Computed values

We ran r²SCAN+rVV10 on an M-phase (P21/c) Hf₀.₅Zr₀.₅O₂ (001) film with 6 layers of metal ions and vacuum on both sides (Hf and Zr in alternate planes, 2×1 cell, bare, doped with 1 Be for Hf and 1 O vacancy per 53 Å² cell, dopants in the middle layers) (remark: not checked against measurements; its sign can depend on which middle layer the dopants took) and found that its change on doping in the vacuum-level step (face with the higher vacuum level before doping minus face with the lower vacuum level before doping) is 0.32 eV. When a free-standing (111) film of 6 cation layers cut from polar orthorhombic (Pca21) ZrO2 (polar axis c, 1×2 cell, with 2 × (OH⁻ added on the positive face and H⁺ added on the negative face), doped with 2 La for Zr and 1 O vacancy per 92 Å² cell, dopants in the outermost cation layer at the polarization's positive face) is calculated with PBEsol on r²SCAN+rVV10 geometries (remark: not checked against measurements; sensitive to the arrangement of H), the change on doping in the vacuum-level step (polarization's positive face minus polarization's negative face) is -0.16 eV.